Calculations on an O atom (bonded to 2 In and 1 Ga; 3.51 Å from the defect) at an O vacancy holding two H (charge 0; as two H on metals; the missing O was bonded to 3 In and 1 Zn; nearest metals In at 1.8 Å, Zn at 2.0 Å, In at 2.2 Å, In at 2.6 Å and Ga at 3.5 Å) in amorphous InGaZnO₄ with HSE06 on r2SCAN geometries (remark: such values missed their lab check; a learned potential made the glass; includes a lasting rearrangement of the glass) yield a ¹⁷O quadrupolar coupling constant C_Q of 6.09 MHz.